Calculated properties

* Ca3Ir2Ge2 in Pbcm: r²SCAN energy of formation -0.77 eV per atom
* BaCdPF in P4/nmm, #129: r2SCAN+rVV10 energy of formation -2.07 eV per atom
* Hf5BN4 in I4/m, #87: GGA-PBEsol energy of formation -1.68 eV per atom
* Ho2TeSe2 in Fddd, #70: r2SCAN+rVV10 energy of formation -2.01 eV per atom
* CsTl3Sn in Cmcm, #63: r²SCAN energy of formation -0.15 eV per atom
* Ga3AlSb4 in P-43m, #215: r2SCAN+rVV10 energy of formation -0.21 eV per atom
* Ag2CdSiS4 in Pmn21, #31: r²SCAN energy of formation -0.58 eV per atom
* Mg2Nb2VO8 in C2/c, #15: r²SCAN energy of formation -2.88 eV per atom
* ZrVAl in Amm2, #38: r²SCAN energy of formation -0.33 eV per atom
* Y27AlB53 in P-6m2, no spin: r²SCAN energy of formation -0.61 eV per atom
* LuFe7(PO4)8 in P1: r2SCAN+U energy of formation -2.28 eV per atom
* Ba7SrNb16O48 in Fmm2, #42: r2SCANh energy of formation -3.10 eV per atom